Simulation summary

* an O vacancy with 2 N in place of 2 O beside it near the interface of amorphous SiO2 on amorphous InGaZnO4, 3.3 Å into the amorphous InGaZnO4 from interface 1: HSE06 (remark: one site in one model) net spin polarization N↑ − N↓ in charge state +5 1 μB, largest local magnetic moment by Hirshfeld analysis, on N, charge state +5 0.48 μB